DFT results

| Formula | System | Method | Remark | Result |
|---|---|---|---|---|
| Mn at the Ru(0001)/O-terminated α-quartz SiO₂(0001) coincidence interface | solute coverage 1 atom per 0.82 nm², 13:4 coincidence cell, 13.9° rotation, SiO₂ strained -0.9% and -0.9% | DFT (r2SCAN) | not checked against measurements; an idealized interface, with no sites tried inside the SiO2; the fracture surfaces are metastable; the bare oxygen-rich face may have a lower form | free-surface segregation energy of a solute from a substitutional site in bulk Ru to the Ru fracture surface (negative if bound) -0.68 eV |
| Ta solute at the coincidence interface between Ru(0001) and Ti(0001) | one impurity atom per 1.01 nm², near-coincidence match of 16:13 surface cells, in-plane rotation 13.9°, misfit accommodated by straining the titanium 2.2% and 2.2% | DFT (r2SCAN) | not checked against measurements; an idealized interface, with no sites tried inside the Ti; the conductor would break within itself first | segregation energy E_seg^surf for the Ti free surface exposed by fracture, measured from a substitutional bulk Ru site (< 0 if bound) 2.95 eV |
| Mo at the Ru(0001)/Ta-terminated WC-type TaN(0001) coincidence interface | solute coverage 1 atom per 1.01 nm², 16:13 coincidence cell, 13.9° rotation, TaN strained 2.2% and 2.2% | DFT (r2SCAN) | not checked against measurements; an idealized interface, with no sites tried inside the TaN; the host has moments that may be an artifact; the conductor would break within itself first | free-surface segregation energy of a solute from a substitutional site in bulk Ru to the TaN fracture surface (negative if bound) 0.86 eV |
| titanium at the (101̄2)[12̄10] symmetric tilt grain boundary in hcp ruthenium | one solute per 0.69 nm² of boundary area | DFT (r2SCAN) | not checked against measurements | ΔE_seg,FS from substitutional bulk Ru, solute in as-cleaved position, negative if bound -0.45 eV |
| Mn at the coincidence interface of Ru(0001) with β-Si3N4(0001) | one solute atom per 1.58 nm², matched at 25:3 surface cells, rotated by 30°, Si3N4 strained by 2.6% and 2.6% | DFT (r2SCAN) | not checked against measurements; an idealized interface, with no sites tried inside the Si3N4 | free-surface segregation energy of a solute from a substitutional site in bulk Ru to the Ru fracture surface (negative if bound) -0.70 eV |
| Zn-doped Ru(0001)/bcc Ta(110) coincidence interface | one impurity atom per 0.76 nm², near-coincidence match of 6:5 surface cells, in-plane rotation 19.5°, misfit accommodated by straining the tantalum 0.2% and -1.8% | DFT (r2SCAN) | not checked against measurements; an idealized interface, with no sites tried inside the Ta; the conductor would break within itself first | segregation energy E_seg^surf for the Ta free surface exposed by fracture, measured from a substitutional bulk Ru site (< 0 if bound) -0.82 eV |
| Mn at the Ru/TiN coincidence phase boundary, (0001) plane of Ru against the Ti-terminated (111) plane of TiN | solute coverage 1 atom per 1.01 nm², 16:13 coincidence cell, 13.9° rotation, TiN strained 0.3% and 0.3% | DFT (r2SCAN) | not checked against measurements; an idealized interface, with no sites tried inside the TiN; the conductor would break within itself first | free-surface segregation energy of a solute from a substitutional site in bulk Ru to the Ru fracture surface (negative if bound) -0.70 eV |
| P at the coincidence boundary between Ru (0001) and 3C-SiC (111) terminated by Si | solute coverage 1 atom per 0.76 nm², 4:3 coincidence cell, 30° rotation, SiC strained 1.4% and 1.4% | DFT (r2SCAN) | not checked against measurements; an idealized interface, with no sites tried inside the SiC | free-surface segregation energy of a solute from a substitutional site in bulk Ru to the Ru fracture surface (negative if bound) -2.63 eV |
| Co at the Ru(0001)/N-terminated wurtzite AlN(0001̄) coincidence interface | solute coverage 1 atom per 0.76 nm², 4:3 coincidence cell, 30° rotation, AlN strained 0.5% and 0.5% | DFT (r2SCAN) | not checked against measurements; an idealized interface, with no sites tried inside the AlN; includes a transfer of charge that parted faces wouldn't have | free-surface segregation energy of a solute from a substitutional site in bulk Ru to the AlN fracture surface (negative if bound) -1.47 eV |